Computed values

Sn_6 cluster on the clean GaAs(110) surface, lowest in energy among the flat-lying isomers; r²SCAN+rVV10 (remark: the flat form isn't level); smallest Sn-Sn separation within the cluster 2.78 angstrom; d_min to surface As 2.69 angstrom; qB(cluster) 1.04 e; μ_spin(cluster), Hirshfeld 0.0 μB; E_adh, frozen free-cluster reference (positive = bound) 7.72 eV